Calculated properties

[r2SCAN meta-GGA] amorphous In-Ga-Zn oxide (In:Ga:Zn = 2:1:2), In atom (bonded to 6 O; to 5 O without the defect; 3.49 Å from the defect) at an O vacancy (charge 0; the missing O was bonded to 2 Ga and 1 Zn; nearest metals Ga at 1.4 Å, Ga at 1.7 Å, Zn at 2.0 Å, Zn at 3.0 Å and In at 3.2 Å) (remark: such values missed their lab check, which had only other elements; a learned potential made the glass): quadrupole coupling C_Q of ¹¹⁵In = -144 MHz, field-gradient asymmetry η = 0.70
[HSE06 on r2SCAN geometries] a-In–Ga–Zn–O with cation ratio In:Ga:Zn = 1:3:2, In atom (bonded to 5 O and 1 H; to 5 O without the defect; 1.79 Å from the defect) at an O vacancy holding two H (charge 0; as two H on metals; the missing O was bonded to 2 In, 1 Ga and 1 Zn; nearest metals In at 1.6 Å, Ga at 1.8 Å, Zn at 2.7 Å, In at 3.3 Å and Ga at 3.8 Å) (remark: such values missed their lab check, which had only other elements; a learned potential made the glass; the structure isn't a minimum in HSE06; includes a lasting rearrangement of the glass): quadrupole coupling C_Q of ¹¹⁵In = 213 MHz
[r2SCAN meta-GGA] non-crystalline InGaZnO4, In atom (bonded to 6 O; 3.39 Å from the defect) at interstitial H (charge -1; as a hydroxyl; nearest metals Zn at 2.3 Å, Zn at 2.5 Å, Zn at 2.6 Å, In at 2.7 Å and Ga at 3.3 Å) (remark: such values missed their lab check, which had only other elements; a learned potential made the glass; it may ionize in a larger cell; metals trap two of the electrons, and in HSE06 such forms are almost never as stable as charge +1): quadrupole coupling C_Q of ¹¹⁵In = -106 MHz, field-gradient asymmetry η = 0.35
[HSE06 on r2SCAN geometries] non-crystalline In2O3, In atom (bonded to 5 O; to 6 O without the defect; 3.91 Å from the defect) at interstitial H (charge -1; as a hydroxyl; nearest metals In at 2.6 Å, In at 2.7 Å, In at 2.8 Å, In at 2.9 Å and In at 2.9 Å) (remark: such values missed their lab check, which had only other elements; a learned potential made the glass; it may ionize in a larger cell; metals trap two of the electrons, and in HSE06 such forms are almost never as stable as charge +1; includes a lasting rearrangement of the glass): quadrupole coupling C_Q of ¹¹⁵In = 152 MHz